First-principles data

When a Zn atom (bonded to 4 O at 1.97 to 2.06 Å) in InGaZnO$_{4}$ in the amorphous phase (no defects, quench #2) is calculated with LAK on r²SCAN geometries (remark: such values missed their lab check; a learned potential made the glass), the zinc-67 quadrupolar coupling C_Q is -19.7 MHz.